DFT results

| compound | symmetry | system | functional | calculated band gap [eV] | lab value |
|---|---|---|---|---|---|
| NaCuIn2Se2Te2 | C2 | - | DFT-HSE06 | 1.2 | - |
| Ti2NbSn | P42/mmc | on the lattice of Ti2VSn | TM | 0.0 | - |
| HfPtO4 | #109 | - | DFT-HSE06 | 2.8 | - |
| GeSe | P63/mmc | at 2 GPa | rMS-RPBEl | 0.0 | GeSe (orthorhombic, Pnma) at ambient pressure: band gap 1.16 eV |
| In4PSb3 | #23 | - | optB88-vdW | 0.0 | - |
| CdSe | #217 | - | evGW0@r2SCAN | 2.2 | CdSe (phase not stated): band gap 1.7 eV (bulk macrocrystals) |
| Mg5Ag6Cd | #71 | - | DFT-HSE06 | 0.0 | - |
| Ag2ZnSiSSe3 | Cc | - | DFT-HSE06 | 1.4 | - |